RhCu<sub>3</sub> (space group Cmmm) was studied in DFT (PBEsol), where its density of states within about 0.2 eV of the Fermi energy equals 0.718 states/eV per atom and its average electron speed at the Fermi level equals 3.845 10⁵ m/s.
Within DFT (PBE), a 2D sheet of HfSnSe<sub>4</sub> is found to have a work function φ of 5.9 eV.